Simulation summary

Formula; System; Method; Remark; Transition level above valence band of In0.5Ga0.5As (0/-1) [eV]
V_O–N pair near the Al2O3/In0.5Ga0.5As(110) heterointerface; 0.3 Å inside the amorphous Al2O3 layer, measured from interface 1 with the upper (110) face of In0.5Ga0.5As; HISS; "one site in one model; one charge is only metastable; the glass itself may hold the carrier; includes a wider rearrangement of the stack; the same calculation in HSE06 missed its lab check"; 1.04